Calculated properties

PET-OMat-S (machine-learned potential) run on rock-salt zinc(II) sulfide (space group Fm3̄m, no. 225) finished: ΔHf = -0.50 eV/atom; vs observed: ZnS (zincblende, F-43m): formation enthalpy = -206 kJ/mol (298.15 K)
PBE+D3(BJ) run on Al₃PAs₂ (space group P3m1, no. 156) finished: direction-averaged hole mass mh (harmonic mean) = 0.279 mₑ, Hill-averaged shear modulus GH = 43.81 GPa, polycrystalline Young's modulus (Hill) = 110.5 GPa, elastic modulus C11 = 144.0 GPa, elastic modulus C12 = 48.04 GPa
PBEsol run on ScNbO₄ (scandium orthoniobate) (space group P4̄m2, no. 115), at 6 GPa finished: average volume per atom = 10.1 A^3/atom
LAK run on Pt2PdNiSi4 (space group Pm), +3.6% shear strain between [100] and [010] finished: mean density of states in a window of roughly ±0.2 eV centred on EF = 0.271 states/eV per atom, E_strained − E_unstrained = 3.701 meV atom⁻¹, tangential stress = 2.281 GPa